Calculated properties

Hg₄Zn₆SeSTe₈ in Cm / PET-MAD-S 1.6 (machine-learned potential) / incompressibility: 46 GPa
ordered Hf<sub>0.25</sub>Zr<sub>0.75</sub>N in #187, point defect Ti<sub>Hf</sub>, 1 in 4 / DFT-r2SCAN / cell parameter a: 3.163 angstrom / lattice constant c: 10.92 angstrom / mean dopant-site bond length (CN = 6): 2.242 angstrom / change in average atomic volume: -0.995 %
Sc<sub>4</sub>Ni<sub>2</sub>GaGe<sub>4</sub> in #12 / DFT-r2SCAN / lowest optical phonon frequency at Γ (imaginary shown as negative): 82.81 cm^-1
Zr<sub>5</sub>Cu<sub>3</sub> in #123, neutral point defect O<sub>i</sub>, 32-atom cell / optPBE-vdW / average DOS within approximately ±0.4 eV of the Fermi level: 0.856 states/eV per atom
MgVPd<sub>14</sub> in #123 / DFT-r2SCAN / average DOS within approximately ±0.4 eV of the Fermi level: 1.124 states/eV per atom / spin polarization near the Fermi level: 20.21 % / maximum local spin moment: 1.692 Bohr magnetons
ZrCoSi in #62 / DFT-r2SCAN / average DOS within approximately ±0.4 eV of the Fermi level: 0.655 states/eV per atom
Sc2Pt5Zn in Pbam, (100) surface, 8.3 Å film / DFT-r2SCAN / average nearest-neighbor distance ⟨d<sub>NN</sub>⟩: 2.627 angstrom / height difference between the highest and lowest nuclei in the film: 7.609 angstrom / shortest interatomic distance: 2.547 angstrom
AuAl in #140, (101)-oriented surface, 10.5 Å film / DFT-r2SCAN / average nearest-neighbor distance ⟨d<sub>NN</sub>⟩: 2.508 angstrom / height difference between the highest and lowest nuclei in the film: 9.375 angstrom / shortest interatomic distance: 2.472 angstrom
Li<sub>4</sub>CuCl<sub>5</sub> in #160 / DFT-HSE06 / theoretical largest energy gap near the Fermi level: 3.716 eV / theoretical energy gap between occupied and unoccupied states: 3.716 eV
YIr6Ge3Si in P-6m2, neutral Si-on-Ge antisite, 33-atom cell, from the pure elements / DFT-r2SCAN / formation energy: -0.90 eV
CaRuIrSi<sub>2</sub> in #119, (100)-oriented surface, 4.1 Å film / DFT-r2SCAN / theoretical bandgap energy: 0.00 eV
Sn2PtSe6 in P-31m / r2SCAN+rVV10 / electron band mass: 0.49 m_e
ordered W<sub>1.5</sub>Mo<sub>0.5</sub>Cr in #123 / DFT-PBEsol / average DOS within approximately ±0.2 eV of the Fermi level: 0.569 states/eV per atom / shear modulus (VRH average): 133.6 GPa / E<sub>VRH</sub>: 348.9 GPa / C<sub>11</sub>: 521.6 GPa / C<sub>12</sub>: 173.6 GPa / C<sub>13</sub>: 195.6 GPa
V<sub>6</sub>MoMn in #123 / DFT-HSE06 / average DOS within approximately ±0.4 eV of the Fermi level: 0.961 states/eV per atom
LiH<sub>3</sub>Se<sub>2</sub>O<sub>6</sub> in #7, neutral point defect V<sub>O</sub> (site 3 of 6), 48-atom cell / DFT-HSE06 / mean outward displacement of first-shell atoms from the defect site: 0.043 angstrom / maximum host-atom displacement Δr<sub>max</sub>: 0.581 angstrom
Ti<sub>4</sub>O<sub>5</sub> in #87, point defect W<sub>Ti</sub>, 1 in 16 / DFT-PBEsol / average DOS within approximately ±0.4 eV of the Fermi level: 0.442 states/eV per atom
Hg<sub>2</sub>ZnS<sub>3</sub> in #36 / PET-OMat-S (machine-learned potential) / atomic volume: 24.5 Å³/atom
Nb<sub>4</sub>Au in #12, (100)-oriented surface, 13.4 Å film / DFT-r2SCAN / average DOS within approximately ±0.2 eV of the Fermi level: 1.107 states/eV per atom
InAlPAs in #25, (100)-oriented surface, 10.2 Å film / DFT-HSE06 / theoretical bandgap energy: 1.59 eV
Nb<sub>4</sub>InC<sub>2</sub>Se in #187, (11-20)-oriented surface, 6.5 Å film / HSEsol / average DOS within approximately ±0.2 eV of the Fermi level: 0.496 states/eV per atom
InGa<sub>4</sub>AsSb<sub>4</sub> in #8, neutral point defect V<sub>Ga</sub> (next to 1 As and 3 Sb), 30-atom cell, from the pure elements / DFT-HSE06 (remark: doubtful: it includes the strain energy of another functional's geometry) / formation energy: 3.20 eV
BeSiSb2 in I-42d, (110) surface, 10.2 Å film / DFT-r2SCAN / IP: 4.92 eV
CaPbO<sub>3</sub> in #62, (001)-oriented surface, 11.3 Å film / MS0 (remark: doubtful: it includes the strain energy of another functional's geometry) / E<sub>surf</sub>: 0.91 J/m^2
Ba<sub>2</sub>LaFe<sub>3</sub>O<sub>9</sub> in #164, neutral point defect V<sub>O</sub> (site 2 of 2), 45-atom cell / DFT-PBEsol / average DOS within approximately ±0.4 eV of the Fermi level: 0.353 states/eV per atom / spin polarization near the Fermi level: -47.79 % / net spin magnetic moment per cell: 30.42 Bohr magnetons / maximum local spin moment: 2.846 Bohr magnetons